First-principles data

formula; case; functional; remark; ω_harm [cm^-1]
amorphous SiO2 with 4.1 OH/nm²; "band of the antisymmetric Si-O stretch of OH bonded to Si (mixed with the bend of OH bonded to Si; one mode per cell) at the reacting site after the step O-H* + SiMe3Cl → O-SiMe3* + HCl, 1.5 nm² cell"; rev-vdW-DF2; "such values missed their lab check in r2SCAN+rVV10; one small patch, and a learned potential made the glass; the product may have lower forms"; 1018